{"compound": "Ga₂SeS", "space_group": "No. 160", "system": "under biaxial strain of +2% in the (0001) plane, other dimensions fixed", "method": "r2SCAN+D4", "reciprocal of the direction-averaged inverse hole effective mass [m0]": 0.430, "strain energy [meV/atom]": 7.507, "mean in-plane normal stress in the tension-positive convention [GPa]": 2.621}
{"compound": "Pb₂Zn₂Se₃Te", "space_group": "No. 156", "method": "DFT-PBEsol", "remark": "without LO-TO splitting", "maximum zone-center phonon frequency (no LO-TO splitting) [cm^-1]": 215}
{"compound": "NaPrRuH₆", "space_group": "No. 216", "method": "SevenNet-0 (machine-learned potential)", "lowest optical phonon frequency at Γ (imaginary shown as negative) [cm^-1]": 102.5}
{"compound": "C₁₃H₆F₃I₂N", "space_group": "No. 19", "system": "P = 4 GPa", "method": "HSE06+D3", "calculated band gap [eV]": 2.7}